First-principles data

LAK + Landauer transport run on Ag at the Σ5 (210)[001] symmetric tilt grain boundary of Rh (fcc), substituting for Rh, 6.19 solute atoms per nm² (remark: the same calculation in r2SCAN missed its lab check on pure metals' clean boundaries; may not be converged) finished: ΔRA relative to the clean boundary = 0.254 fΩ m², specific resistance = 0.555 fΩ m², average reflection probability R = 56.9 %, Landauer conductance per unit area = 1.024 ×10¹⁵ S/m²
r2SCAN + Landauer transport run on Ta at the Σ7 (321)[-111] symmetric tilt grain boundary in bcc Mo, substituting for Mo, 2.69 solute atoms per nm² (remark: this method missed its lab check on pure metals' clean boundaries; may not be converged) finished: ΔRA relative to the clean boundary = 0.065 fΩ m², specific resistance = 0.832 fΩ m², average reflection probability R = 49.8 %, Landauer conductance per unit area = 0.5981 ×10¹⁵ S/m²
LDA + Landauer transport run on hcp Ru (11-21)[1-100] symmetrical tilt grain boundary containing Mn, substituting for Ru, 4.77 solute atoms per nm² (remark: the same calculation in r2SCAN missed its lab check on pure metals' clean boundaries; the functionals differ widely on the added resistance; what a magnetic solute adds depends strongly on the functional; may not be converged) finished: ΔRA relative to the clean boundary = 0.062 fΩ m², specific resistance = 0.458 fΩ m², average reflection probability R = 41.8 %, Landauer conductance per unit area = 0.9139 ×10¹⁵ S/m²
PBEsol + Landauer transport run on P at the Σ5 (210)[001] symmetric tilt grain boundary in fcc Cu, substituting for Cu, 3.5 solute atoms per nm² (remark: the same calculation in r2SCAN missed its lab check on pure metals' clean boundaries; the solute changed the boundary's structure; may not be converged) finished: ΔRA relative to the clean boundary = 0.385 fΩ m², specific resistance = 0.524 fΩ m², average reflection probability R = 37.8 %, Landauer conductance per unit area = 0.7211 ×10¹⁵ S/m²
PBEsol + Landauer transport run on tungsten on the Al sublattice at the Σ3 (112)[1-10] symmetric tilt grain boundary in RuAl with the CsCl structure, 4.59 solute atoms per nm² (remark: the same calculation in r2SCAN missed its lab check on pure metals' clean boundaries; may not be converged) finished: ΔRA relative to the clean boundary = 0.528 fΩ m², specific resistance = 1.15 fΩ m², average reflection probability R = 61.1 %, Landauer conductance per unit area = 0.5315 ×10¹⁵ S/m²
r2SCAN + Landauer transport run on Ta substituting for Ni at the Σ5 (310)[001] symmetric tilt grain boundary in CsCl-type NiAl, 3.86 solute atoms per nm² (remark: this method missed its lab check on pure metals' clean boundaries; may not be converged) finished: ΔRA relative to the clean boundary = 0.488 fΩ m², specific resistance = 1.06 fΩ m², average reflection probability R = 51.6 %, Landauer conductance per unit area = 0.4850 ×10¹⁵ S/m²
PBEsol + Landauer transport run on O at the Σ5 (210)[001] symmetric tilt grain boundary in fcc Ir, interstitial, 6.05 solute atoms per nm² (remark: the same calculation in r2SCAN missed its lab check on pure metals' clean boundaries; the solute changed the boundary's structure) finished: ΔRA relative to the clean boundary = 0.2 fΩ m², specific resistance = 0.651 fΩ m², average reflection probability R = 57.3 %, Landauer conductance per unit area = 0.8813 ×10¹⁵ S/m²
LAK + Landauer transport run on interstitial C at the asymmetric 104° grain boundary (2 -3 5)/(-1 0 -1) in MnP-type NiSi, site ranked 47 of 147 from the most stable by a learned potential, 0.79 solute atoms per nm² (remark: the same calculation in r2SCAN missed its lab check on pure metals' clean boundaries; the solute changed the boundary's structure; may depend on the cell's size; may not be converged) finished: ΔRA relative to the clean boundary = 0.040 fΩ m², specific resistance = 2.04 fΩ m², mean electron reflection probability for incidence from the (2 -3 5) grain = 53.3 %, mean electron reflection probability for incidence from the (-1 0 -1) grain = 56.5 %, Landauer conductance per unit area = 0.2684 ×10¹⁵ S/m²
PBEsol + Landauer transport run on Cu substituting for Sc at the Σ5 (310)[001] symmetric tilt grain boundary in L12 Al3Sc, 0.95 solute atoms per nm² (remark: the same calculation in r2SCAN missed its lab check on pure metals' clean boundaries; may not be converged) finished: ΔRA relative to the clean boundary = 0.31 fΩ m², specific resistance = 2.07 fΩ m², average reflection probability R = 54.6 %, Landauer conductance per unit area = 0.2639 ×10¹⁵ S/m²
PBEsol + Landauer transport run on chlorine-containing 52.2° asymmetric Σ75 boundary with GB planes (3 -4 0) and (2 -11 10) in bcc tungsten, lowest arrangement found, 2.66 solute atoms per nm² (remark: the same calculation in r2SCAN missed its lab check on pure metals' clean boundaries; the solute changed the boundary's structure; may not be converged) finished: ΔRA relative to the clean boundary = 0.074 fΩ m², specific resistance = 1.55 fΩ m², mean electron reflection probability for incidence from the (3 -4 0) grain = 57.8 %, mean electron reflection probability for incidence from the (2 -11 10) grain = 58.4 %, Landauer conductance per unit area = 0.3744 ×10¹⁵ S/m²